Computed values

The complex formed by a Zn substitutional on Ga and an Al substitutional on Ga (Zn<sub>Ga</sub>–Al<sub>Ga</sub>) in monoclinic gallium oxide (charge 0, spin 1/2, on the Ga site with 4 O at a mean 1.84 Å and the Ga site with 6 O at a mean 2.00 Å, about C1 symmetry, nucleus: Zn with 4 O at 1.89 to 2.03 Å, part of the defect, 2.03 Å from the atom with the most spin) was studied in hybrid DFT (HSE06), where its ⁶⁷Zn quadrupolar coupling constant C<sub>Q</sub> equals 27.9 MHz, its EFG asymmetry (V<sub>xx</sub> − V<sub>yy</sub>)/V<sub>zz</sub> equals 0.45, its Voronoi atomic spin population ρ equals 0.003 electrons, its net s-electron spin within the atom's projector augmented-wave sphere equals -0.003 electrons, its l = 1 component of the spin population in the atom's PAW sphere equals -0.005 electrons and its d contribution to the site's PAW-sphere spin magnetisation equals 0.011 electrons.

A Pb substitutional on Zn (Pb<sub>Zn</sub>) in wurtzite zinc oxide (charge +1, spin 1/2, about C3v symmetry, nucleus: Zn with 4 O at 1.97 to 1.98 Å, 5.24 Å from the atom with the most spin) was studied in r²SCAN on HSE06 geometries, where its ⁶⁷Zn quadrupolar coupling constant C<sub>Q</sub> equals 1.88 MHz and its Voronoi atomic spin population ρ equals 0.001 electrons.

Within DD-PBE0 on HSE06 geometries, Zn on Al's site next to Zn on Al's site in alpha-Al2O3 in R-3c (charge +1, spin 3/2, about C1 symmetry, nucleus: Zn with 6 O at 1.92 to 2.08 Å, part of the defect, 1.99 Å from the atom with the most spin) (remark: the ground state is unsure) is found to have a ⁶⁷Zn quadrupolar coupling constant C<sub>Q</sub> of -18.2 MHz and a Voronoi atomic spin population ρ of 0.131 electrons.

Tc incorporated on the Ga sublattice in InGaZnO4 in #10 (Ga and Zn ordered in rows, charge +1, spin 3/2, about Cs symmetry, nucleus: Zn with 4 O at 1.96 to 2.02 Å, 3.41 Å from the atom with the most spin, mean of 2 alike) was studied in DD-PBE0 on HSE06 geometries, where its ⁶⁷Zn quadrupolar coupling constant C<sub>Q</sub> equals 10.0 MHz and its Voronoi atomic spin population ρ equals 0.006 electrons.